DFT results

Formula	Space group	Case	Functional	Result
Ta3N5	Cmcm	K on Ta's site, on the 8f site with 6 N neighbours at a mean 2.09 Å	r²SCAN	distance from the K atom to its nearest neighbour, N (charge -2) 2.38 Å; displacement of the K atom from the lattice site (charge -2) 0.76 Å; distance from the K atom to its nearest neighbour, N (charge -4) 2.24 Å; displacement of the K atom from the lattice site (charge -4) 0.27 Å
wurtzite InN	P63mc	interstitial K	HSE	distance from the K atom to its nearest neighbour, N (charge +1) 2.38 Å
ScAl7N8	Cm	K on Al's site, an ordered alloy, on the 2a site with 4 N neighbours at a mean 1.91 Å	DD-RSH-CAM	distance from the K atom to its nearest neighbour, N (charge -1) 2.34 Å; displacement of the K atom from the lattice site (charge -1) 0.21 Å; distance from the K atom to its nearest neighbour, N (charge -2) 2.38 Å; displacement of the K atom from the lattice site (charge -2) 0.10 Å